Simulation summary

- AlCuPt₂ [P4/mmm, no. 123]: r²SCAN E_form -0.7 eV/atom
- Ti₃ZrN₄ [Pmmm, no. 47]: r2SCAN+SOC E_form -1.9 eV/atom
- RhIr₃Mo₄ [I4/mmm, no. 139]: r²SCAN E_form -0.3 eV/atom
- AlGa₂PAs₂ [P3m1, no. 156]: PBEsol E_form -0.4 eV/atom
- Bi₃PdZr₂ [P4̄m2, no. 115]: HSE06 E_form -0.5 eV/atom
- Ti₂NSb [R3m, no. 160]: r2SCAN+SOC E_form -1.1 eV/atom
- Cu₃Mo [P6₃/mmc, no. 194]: r2SCAN+rVV10 E_form 0.4 eV/atom
- NbSe₃S₈ [C2, no. 5]: r2SCAN+D3(BJ) E_form -0.1 eV/atom
- Mo₃HfC₂N₂ [P3m1, no. 156]: r²SCAN E_form -0.4 eV/atom
- GaSbO₃ [R3m, no. 160]: r²SCAN E_form -1.7 eV/atom
- BP [R3̄m, no. 166]: PET-OMat-S (machine-learned potential) E_form -0.3 eV/atom [experiment: BP (phase not stated): formation enthalpy -27.6 kcal/mol, or -0.598 eV/atom (298 K, crystalline, fluorine bomb calorimetry)]
- PdCs₂ClBr₃ [Amm2, no. 38]: r²SCAN E_form -1.5 eV/atom
- Zn₂AgCa [R3̄m, no. 166]: r2SCAN+SOC E_form -0.2 eV/atom
- Ni₅GeAl [P4/mmm, no. 123]: PBEsol E_form -0.2 eV/atom
- Ti₃ZrS₇Se [P3m1, no. 156]: rVV10 E_form -1.4 eV/atom
- Ga₂Zr₃Ta [Fmm2, no. 42]: PBEsol E_form -0.4 eV/atom